Calculated properties

HSE06 on r2SCAN+rVV10 geometries predicts that Zn-Hf co-doped h-BN-like AlN (16.7% Zn, 16.7% Hf of cation sites), constrained to be planar (in-plane cell vectors of the wurtzite phase's (0001) plane scaled by -2% biaxial strain, one special quasi-random Al32Zn8Hf8N48 cell) (remark: not checked against measurements) has an energy relative to the wurtzite film of 457.7 meV per formula unit.
BEEF-vdW on rev-vdW-DF2 geometries predicts that an ordered monolayer of the thiol C6H5F9S (R-SH → RS* + H*, R = 1H,1H,2H,2H-perfluorohexyl, H* on a surface anion) on bare rutile SnO2(110) (remark: not checked against measurements; sensitive to the slab's thickness; a small difference, which magnifies errors) has a reaction energy per added molecule (on going from 1.86 to 2.33 per nm², negative if favourable) of -2.2 eV and a reaction energy per added molecule (on going from 2.33 to 3.11 per nm², negative if favourable) of -1.1 eV.
ωB97M-V/SMD//B3LYP-D4 predicts that the first intermediate in the aqueous cleavage of the Si-H bond of Si(SiH3)3-H (a cluster model of silicon) by OH⁻ (2 further explicit waters, etchant at 1 mol/L, associative path; at this point: adduct) has a Si-H Wiberg bond order (bond to the leaving group) of 0.88, an intrinsic atomic orbital charge on the central Si of 0.41 e, an intrinsic atomic orbital charge on the leaving H of -0.16 e and a Si-O Wiberg bond order (new bond) of 0.40.
HSE06-D3(BJ)//r2SCAN+rVV10 gives the reaction LaH2* + Cl* → La vacancy + LaH2Cl(g) at a top La atom (originally bonded to 8 Cl) on LaCl3(10-10) (1.96 nm² surface cell) (remark: not checked against measurements) a desorption energy of the etch product of 5.37 eV.
rev-vdW-DF2//r2SCAN+rVV10 predicts that pristine rutile GeO2(110) after substitution of 2 F for each of 5.6 O/nm² (1.07 nm² surface cell) (remark: sensitive to the slab's thickness) has a shift of the vacuum level from the unmodified surface (against the potential deep in the slab) of 1.32 eV.
PBEsol on rescaled r2SCAN geometries predicts that P trapped at a vacancy of Si in MoSi2 (space group I4/mmm) (P next to 5 Mo and 9 Si) (remark: not checked against measurements) has a binding energy of interstitial P to the vacancy (positive if they attract, without zero-point energy) of 7.76 eV and a binding energy of interstitial P to the vacancy (positive if they attract, with zero-point energy from r2SCAN) of 7.78 eV.
HSE06 predicts that V_N near the Al2SiO5/GaN(0001) interface (1.5 Å into the GaN from interface 1 (Ga-face (0001) GaN against Al2SiO5), site bonded to 4 Ga) (remark: one site in one model; this method missed its lab check) has an isotropic Ga-69 hyperfine coupling of the atom with the most spin (charge state 0) of 1238.0 MHz.
optB88-vdW//rev-vdW-DF2 predicts that the reaction chd* → cyclo[CH2CHCHCHCHCH]* + H* on Ru(0001) precovered with 2.9 CH2CHCH2 per nm² (1.02 nm² cell, chd: 1,3-cyclohexadiene) (remark: the same calculation in rev-vdW-DF2 missed its lab check on clean surfaces' barriers; any barrier to entering the layer is left out) has an energy of the transition state relative to the gas-phase reactant of -1.28 eV.
r2SCAN predicts that Li at an Ru site in a-Ru70Ta30 (sample mean, one value per site) (remark: a learned potential made the glass) has a Bader charge of Li of 0.82 e, a Bader volume of Li of 2.7 Å³, a magnetic moment of Li of 0 μB and a distance from Li to its nearest atom of 2.44 Å.
HISS gives nitrogen on the oxygen site near the interface of SiO2 on polar-face GaN (2.3 Å into the amorphous SiO2 from interface 1, the Ga face, (0001), of GaN against SiO2, at a site bonded to 2 Si, Fermi level at the VBM of GaN, against N2 molecules and O2 molecules) (remark: one site in one model; not checked against measurements) a formation energy (charge +1) of 4.64 eV, a formation energy (charge 0) of 5.41 eV and a formation energy (charge -1) of 8.12 eV.
PBEsol on r2SCAN+rVV10 geometries gives a short-circuited RuAl(110)/Hf0.5Zr0.5O2(001)/RuAl(110) capacitor with a ferroelectric Pca2_1 film (8 cation planes thick, ordered alloy, CsCl-type RuAl strained to fit the film, abrupt single-domain model, polarization counted from cubic fluorite, with 1/2 O removed for each outermost cation at its top interface, at the bottom electrode) (remark: the same calculation in r2SCAN+rVV10 missed its lab check; includes any change in the interface's bonding) a change in the electron barrier on polarization switching (pointing away from the electrode minus toward it) of -0.11 eV.
r2SCAN+rVV10 predicts that an NbOI2-type monolayer of TiOBr2 (relaxed from a polar start) (remark: not checked against measurements) has a thickness between its outer atomic planes of 3.64 Å, an in-plane 2D polarization of 196 pC/m and an effective charge of a metal atom over its polar displacement of 9.1 e.
LAK on r2SCAN geometries gives an O atom (bonded to 2 Ga and 1 Zn; 3.98 Å from the defect) at an O vacancy (charge 0; the missing O was bonded to 3 Ga; nearest metals Ga at 1.5 Å, Ga at 1.7 Å, Ga at 2.4 Å, Ga at 3.1 Å and Ga at 3.4 Å) in amorphous Ga-Zn mixed oxide with a molar Ga-to-Zn ratio of 5:1 (remark: such values missed their lab check; a learned potential made the glass; the sign means little, as η is near 1) a quadrupole coupling C_Q of ¹⁷O of -4.93 MHz.
transition-state theory on HSE06-D3(BJ)//r2SCAN+rVV10 predicts that the etch step (*N)2(*NH)Si(CH3) + HF(g) + H2O(g) → (*N)2SiF(CH3)···*NH2 + H2O(g) (HF adding across the Si-N back bond (to *NH), with H2O as the proton's relay) on β-Si3N4(0001) (NH2: 6.0 nm⁻², NH: 6.0 nm⁻²) (1.50 nm² surface cell) (remark: r2SCAN+rVV10 missed its lab check on barriers; a proton is already shared or passed in the adsorbed state; the products lie above the transition state) has a log10 of the rate constant of crossing the barrier in s⁻¹ (from the adsorbed state, 25 °C) of -12.6, a log10 of the rate constant of crossing the barrier in s⁻¹ (from the adsorbed state, 250 °C) of -2.2 and a log10 of the rate constant of crossing the barrier in s⁻¹ (from the adsorbed state, 600 °C) of 3.3.
DD-PBE0 on HSE06 geometries predicts that the (Mn_Ga–Ge_Ga) defect complex in wurtzite GaN (charge +1, spin 2, about C1 symmetry, nucleus: N with 1 Mn at 1.92 Å and 3 Ga at 1.97 Å, 1.92 Å from the atom with the most spin) has an isotropic ¹⁴N hyperfine coupling a of -3.16 MHz, an axial ¹⁴N hyperfine coupling b (A∥ = a + 2b) of -1.64 MHz, a quadrupole coupling eQVzz/h of ¹⁴N of 0.94 MHz and a net spin on the atom (in its Voronoi cell) of -0.069 electrons.
HSE06 predicts that oxygen vacancy with incorporated nitrogen near the interface between amorphous SiO2 and the amorphous InGaZnO4 beneath it (0.3 Å into the a-SiO2 from interface 1) (remark: one site in one model; a metastable level; the passivant doesn't stay bonded at the defect; the defect moves or rebonds away from this site; a nearby site is lower; a lower state of another sort isn't counted; includes a wider rearrangement of the stack; an unsure charge correction; its depth differs with its charge; this method missed its lab check) has a transition level above valence band of amorphous InGaZnO4 (+5/+4) of 2.29 eV.